First-principles data

cadmium orthostannate (No. 12); optB88-vdW (remark: doubtful: it includes the strain energy of another functional's geometry); energy relative to the Pbam phase: 76.86 meV atom⁻¹